{"compound": "Pt2AuAg3", "space_group": "P-3m1", "system": "(0001) surface, 21.2 Å film", "method": "r²SCAN+D3(BJ)", "remark": "doubtful", "density of states N(E) averaged over approximately E_F ± 0.2 eV [states/eV per atom]": 0.321}
{"compound": "MgCd3SeTe3", "space_group": "P3m1", "system": "(11-20) surface, 11.3 Å film", "method": "DFT (r2SCAN)", "surface energy γ [J m-2]": 0.26}
{"compound": "AlMo (100) surface", "space_group": "P4/nmm", "system": "9.6 Å thick layer", "method": "HSEsol", "work function φ [eV]": 4.04}
{"compound": "Pt2Hf3Se10", "space_group": "C2/m", "system": "2D slab, 1 ML", "method": "HSEsol", "computed band gap [eV]": 1.35}
{"compound": "Al6GaP4As3", "space_group": "R3m", "system": "V_Al⁰ center (site 3 of 6), 42-atom cell, μ_i = μ_i(pure element)", "method": "r²SCAN+D4", "E_f [eV]": 5.47}
{"compound": "AlPd2Ba", "space_group": "R-3m", "method": "r²SCAN+rVV10", "density of states N(E) averaged over approximately E_F ± 0.4 eV [states/eV per atom]": 0.451}
{"compound": "GeSi3C (11-20) surface", "space_group": "R-3m", "system": "7.2 Å thick layer", "method": "DFT (LDA)", "density of states N(E) averaged over approximately E_F ± 0.2 eV [states/eV per atom]": 0.271}
{"compound": "Ga3Cu3Rh", "space_group": "P6_3/m", "method": "DFT-PBEsol", "bulk elastic modulus [GPa]": 152}
{"compound": "SnNiBaGe2", "space_group": "I4mm", "method": "DFT-PBEsol", "density of states N(E) averaged over approximately E_F ± 0.4 eV [states/eV per atom]": 0.384}
{"compound": "K3Na3BiSb", "space_group": "Cm", "method": "DFT-PBEsol", "formation enthalpy [eV atom⁻¹]": -0.40}
{"compound": "A15 SnMo3", "space_group": "Pm-3n", "method": "DFT (r2SCAN)", "volume [A^3/atom]": 16.6}
{"compound": "SnZnCo", "system": "film with its surfaces parallel to the (100) planes, ca. 10 Å thick, in the ordered crystal's own setting", "method": "DFT-PBEsol", "work function φ [eV]": 4.55}